First-principles data

Q: What does DFT (r2SCAN) give for rock-salt vanadium monocarbide?
A: The mean Bader basin volume (V) is 7.4 Å³ and the mean Bader basin volume (C) is 10.4 Å³.

Q: What does DFT (r2SCAN) give for tetragonal Sc4TiN5 in I4/mmm?
A: The mean Bader basin volume (Sc) is 8.5 Å³, the mean Bader basin volume (Ti) is 8.2 Å³ and the mean Bader basin volume (N) is 13.4 Å³.